According to rev-vdW-DF2//r2SCAN+rVV10, the removal of one surface atom as AlCl(g) on initially clean Al(110) after adsorption of 13.3 Cl atoms per nm² (0.90 nm² surface cell) (remark: not checked against measurements; a rebuilt layer, which a real surface needn't reach; an upper bound) has a ΔE_rem (minimum over sites found, any ligands supplied by the surface) of 2.23 eV. At the r2SCAN+rVV10 level, the removal of one surface atom as SiF2(g) on F-exchanged Si(111):Cl (one Cl per top Si atom) with 7.8 Cl per nm² converted to F (1.15 nm² surface cell) (remark: not checked against measurements; an upper bound) shows a ΔE_rem (minimum over sites found, any ligands supplied by the surface) of 5.18 eV.